Ga4Al4N2As5P [Cm, no. 8] was studied in RPBE (remark: doubtful: it includes the strain energy of another functional's geometry), where its E_mix (ref. Ga2Al2NP3 and Ga2Al2NAs3, both Cm) equals 11.44 meV/atom. Within DFT (LDA), Ga2Al2NAs2P [Cm, no. 8] (remark: doubtful: it includes the strain energy of another functional's geometry) is found to have an E_mix (ref. Ga2Al2NP3 and Ga2Al2NAs3, both Cm) of 20.19 meV/atom.